Simulation summary

Task: estimate the hybrid DFT (HSE06) result for the (10-10) surface of LuRe2 in P63/mmc (13.8 Å film) (remark: doubtful: it includes the strain energy of another functional's geometry).
Answer: surface energy 2.45 J/m²

Q: What does rVV10 give for a neutral Zr antisite on the Pd site in LiZrPdIn in F-43m (supercell size: 32 atoms) (remark: doubtful: the moment doesn't fit the electron count, so bands are partly filled on this k-mesh)?
A: The calculated E_gap (HOMO-LUMO) is 0.000 eV.

Task: estimate the DFT (r2SCAN) result for a neutral vacant Ni site (10-fold site) in Ni5GeAs in P4/mmm (supercell size: 28 atoms).
Answer: mean outward NN displacement Δr around the defect -0.032 Å and max. displacement of host atoms 0.086 Å

Q: What does r2SCAN+SOC give for the (10-10) facet of UPdIn in P-62m (6.2 Å thick film) (remark: doubtful: it includes the strain energy of another functional's geometry)?
A: The surface energy is 1.30 J/m².

Task: estimate the r2SCAN+rVV10 result for CoCNO2H5Cl2 in C2/c.
Answer: maximum local spin moment 2.603 μB

Task: estimate the hybrid DFT (HSE06) result for the (010) surface of Al2AsSb in R-3m (3.8 Å film).
Answer: ionization potential 4.76 eV

Task: estimate the r2SCAN+rVV10 result for a neutral vacant Pb site (site 3 of 4) in Pb2SnS2Se in Pm (24 atoms per supercell, pure elements as reference).
Answer: formation enthalpy 1.77 eV

Q: What does DFT-PBEsol give for TaVCr2W2Mo2 in P-4m2?
A: The density of electronic states g(E) within roughly 0.4 eV on either side of the Fermi level is 0.541 states/eV per atom and the E_mix (ref. TaVW4Mo2 and TaVCr4Mo2, both P-4m2) is 37.08 meV atom⁻¹.